formula & space group & case & functional & remark & lowest resonant phonon-scattering frequency, sharp or broad, from the scattering phase shifts [THz] \\
\hline
ZnInGaO4 & R3m & Se on O's site, ordered model, (1 Ga + 3 Zn)-coordinated O site, neutral & HSE06 (partly with r²SCAN force constants) + T-matrix & not checked against measurements; the real, disordered material conducts heat much less well & 2.2 \\
cubic boron nitride & - & Zn at an interstitial site, uncharged & PBEsol (partly with r²SCAN force constants) + T-matrix & not checked against measurements; from a small supercell, whose images affect the defect strongly & 5.5 \\
bixbyite indium sesquioxide & - & vacant O lattice site, uncharged & PBEsol (partly with r²SCAN force constants) + T-matrix & not checked against measurements; a lower structure may have been missed; this charge state may not be the stable one & 1.5 \\
AlN (aluminium nitride) & - & Ir dopant on an Al site, charge state -1, 3 unpaired electrons & HSE06 (partly with r²SCAN force constants) + T-matrix & not checked against measurements; the defect's scattering is probably a little low; a charged defect's resonance can depend on the cell's size; leaves out scattering by the defect's spin or reorientation & 2.0 \\
GaAs (gallium(III) arsenide) & - & Cd dopant on a Ga site, charge state -1 & HSE06 (partly with r²SCAN force constants) + T-matrix & not checked against measurements; the defect's scattering is probably a little low; a charged defect's resonance can depend on the cell's size & 1.8 \\
cubic boron monoarsenide & F$\bar{4}$3m & Sb dopant on a B site, charge state +2 & HSE06 (partly with r²SCAN force constants) + T-matrix & not checked against measurements; from a small supercell, whose images affect the defect strongly & 3.1 \\
4H-carborundum & - & Zn dopant on a Si site, 4H, hexagonal Si site, charge state -2 & PBEsol (partly with r²SCAN force constants) + T-matrix & not checked against measurements; the defect's scattering is probably a little low; a charged defect's resonance can depend on the cell's size; from a small supercell, whose images affect the defect strongly & 5.2 \\
cubic diamond (carbon) & - & O at an interstitial site, uncharged & HSE06 (partly with r²SCAN force constants) + T-matrix & not checked against measurements; from a small supercell, whose images affect the defect strongly & 4.0 \\